When Re located at the Σ5 (001) twist grain boundary of fcc Rh (replacing Rh at the most compressed boundary site, coverage of one solute atom per 0.72 nm²) is calculated with DFT (r2SCAN) (remark: this method missed its lab check), the ΔE_seg (bulk Rh substitutional reference, negative = exothermic segregation) is 0.04 eV.